Pt₂Fe [C2/m, No. 12] by r2SCAN meta-GGA -> main component Vzz of the EFG tensor at Fe 2.66 ×10²¹ V/m², EFG asymmetry parameter η at the Fe site 0.29
CuAg₂YF₈ [P1̄, No. 2] by r2SCAN+U -> main component Vzz of the EFG tensor at Ag 10.6 ×10²¹ V/m², EFG asymmetry parameter η at the Ag site 0.64, main component Vzz of the EFG tensor at Y 5.45 ×10²¹ V/m², EFG asymmetry parameter η at the Y site 0.86, main component Vzz of the EFG tensor at Cu -16.2 ×10²¹ V/m², EFG asymmetry parameter η at the Cu site 0.09
PdCo₂Ti₈Sb₄ [I4̄2m, No. 121] by r2SCAN meta-GGA -> main component Vzz of the EFG tensor at Sb 7.92 ×10²¹ V/m², EFG asymmetry parameter η at the Sb site 0.34, absolute value of the nuclear quadrupole coupling constant of antimony 104 MHz, highest Sb NQR frequency 30.5 MHz
IrPtSr₂O₆ [C2/m, No. 12] by r2SCAN meta-GGA -> main component Vzz of the EFG tensor at Sr -7.48 ×10²¹ V/m², EFG asymmetry parameter η at the Sr site 0.37, absolute value of the nuclear quadrupole coupling constant of strontium 55.1 MHz, highest Sr NQR frequency 9.09 MHz
LaSrAsS [R3m, No. 160] by r2SCAN+rVV10 -> main component Vzz of the EFG tensor at S -1.10 ×10²¹ V/m², EFG asymmetry parameter η at the S site 0.00, absolute value of the nuclear quadrupole coupling constant of sulfur 1.85 MHz, highest S NQR frequency 0.925 MHz
CuHfSiP [P4/nmm, No. 129] by r2SCAN meta-GGA -> main component Vzz of the EFG tensor at Hf 5.59 ×10²¹ V/m², EFG asymmetry parameter η at the Hf site 0.00, absolute value of the nuclear quadrupole coupling constant of hafnium 456 MHz, highest Hf NQR frequency 97.7 MHz, main component Vzz of the EFG tensor at Cu 1.55 ×10²¹ V/m², EFG asymmetry parameter η at the Cu site 0.00
TiNb4Mo [P-3m1] by r2SCAN meta-GGA -> main component Vzz of the EFG tensor at Ti -0.59 ×10²¹ V/m², EFG asymmetry parameter η at the Ti site 0.00, absolute value of the nuclear quadrupole coupling constant of titanium 3.50 MHz, highest Ti NQR frequency 0.750 MHz, main component Vzz of the EFG tensor at Mo 1.56 ×10²¹ V/m², EFG asymmetry parameter η at the Mo site 0.00
Al₄PdFe₃ [P2/m, No. 10] by r2SCAN meta-GGA -> main component Vzz of the EFG tensor at Pd 4.49 ×10²¹ V/m², EFG asymmetry parameter η at the Pd site 0.45, absolute value of the nuclear quadrupole coupling constant of palladium 71.6 MHz, highest Pd NQR frequency 20.7 MHz
RbSn4S8 [C2/m] by r2SCAN+rVV10 -> main component Vzz of the EFG tensor at Rb -3.23 ×10²¹ V/m², EFG asymmetry parameter η at the Rb site 0.05, absolute value of the nuclear quadrupole coupling constant of rubidium 10.4 MHz, highest Rb NQR frequency 5.22 MHz
ZnAgCsS₂ [Cmme, No. 67] by r2SCAN+rVV10 -> main component Vzz of the EFG tensor at Zn 1.52 ×10²¹ V/m², EFG asymmetry parameter η at the Zn site 0.19, absolute value of the nuclear quadrupole coupling constant of zinc 4.47 MHz, highest Zn NQR frequency 1.33 MHz, main component Vzz of the EFG tensor at S 2.97 ×10²¹ V/m², EFG asymmetry parameter η at the S site 0.08
CoNi12Rh3 [P4/mmm] by r2SCAN meta-GGA -> main component Vzz of the EFG tensor at Co 4.88 ×10²¹ V/m², EFG asymmetry parameter η at the Co site 0.00, absolute value of the nuclear quadrupole coupling constant of cobalt 49.5 MHz, highest Co NQR frequency 10.6 MHz
Al₃ZnSc₄ [R3̄m, No. 166] by r2SCAN meta-GGA -> main component Vzz of the EFG tensor at Zn 0.25 ×10²¹ V/m², EFG asymmetry parameter η at the Zn site 0.00, absolute value of the nuclear quadrupole coupling constant of zinc 0.746 MHz, highest Zn NQR frequency 0.224 MHz